First-principles data

| Crystal | Symmetry | Functional | Remark | Calculated electronic band gap [eV] | lab value |
|---|---|---|---|---|---|
| orthorhombic CsPbPSe4 | #62 | HSE06 | - | 2.35 | band gap = 2.08 eV (orthorhombic) |
| trigonal magnesium arsenide | - | HSE06 | - | 1.54 | Mg3As2 (cubic, Ia-3): band gap = 2.6 eV |
| monoclinic Sr3O2I2 | #12 | HSE06 | - | 4.11 | - |
| monoclinic C4H6CoO6 | #14 | r2SCAN+U+rVV10 | - | 3.62 | - |
| monoclinic AgCrO3F | #12 | HSE06 | - | 2.78 | - |
| NaTl2Sc3F12 | R-3m | HSE06 | - | 6.52 | - |
| hexagonal Bi2Si3O9 | #176 | GW (G0W0 from r2SCAN) | - | 6.15 | - |
| orthorhombic CuCoF5 (copper cobalt fluoride) | #71 | HSE06 | - | 2.69 | - |
| monoclinic NaInP2S7 | #5 | r²SCAN | - | 2.34 | - |
| monoclinic MnInTiTe3 (manganese indium titanium telluride) | #11 | HSE06 | - | 0.79 | - |
| Ag3S2 | Fdd2 | HSE06 | - | 0.00 | - |
| TiNi2Pd | P4/mmm | r²SCAN | - | 0.00 | - |
| orthorhombic Gd3TaO7 (gadolinium tantalum oxide) | #63 | HSE06 | - | 4.83 | - |
| RbRuBrCl6 | P1 | HSE06 | - | 1.72 | - |
| monoclinic Na3LaU2Se6 (sodium lanthanum uranium selenide) | #12 | r2SCAN+rVV10 | - | 0.17 | - |
| orthorhombic Mg-Ag-Sn compound Mg6Ag5Sn | #71 | r²SCAN | - | 0.00 | - |
| rhombohedral LiTl4I5 (lithium thallium iodide) | #166 | HSE06 | - | 2.20 | - |
| hexagonal Zr5Pb3Te (zirconium lead telluride) | #193 | r²SCAN | - | 0.00 | - |
| rhombohedral Pa2O2Se2S | #166 | HSE06 | - | 1.23 | - |
| MnAmS3 | Pnma | HSE06 | - | 0.00 | - |
| hexagonal Pt3IrO8 (platinum iridium oxide) | #186 | HSE06 | - | 1.49 | - |
| HgGaSbTe | R3m | HSE06 | - | 0.23 | - |
| orthorhombic CuHgPdO4 (copper mercury palladium oxide) | #74 | HSE06 | - | 1.72 | - |
| Zr5Mn4Ni | P4/mmm | r²SCAN | - | 0.00 | - |
| tetragonal Sr2InO3F | #129 | HSE06 | - | 3.57 | - |
| Tl2MgNpSe4 | P2/m | HSE06 | - | 1.31 | - |
| monoclinic Ru-Rh-Pt compound Ru2Rh3Pt2 | #12 | r²SCAN | - | 0.00 | - |
| RbNaAuH3 | P63/mmc | r²SCAN | - | 2.24 | - |
| K2Ba3Cu2Sb2S10 | C2/m | HSE06 | - | 2.25 | - |
| monoclinic CaLa2PtO6 (calcium lanthanum platinum oxide) | #14 | HSE06 | - | 4.07 | - |
| tetragonal Sc-Mg-Pd-In compound Sc2MgPd4In | #123 | r²SCAN | - | 0.00 | - |
| monoclinic K3Nd2SbTe6 | #12 | HSE06 | 4f levels left out | 2.35 | - |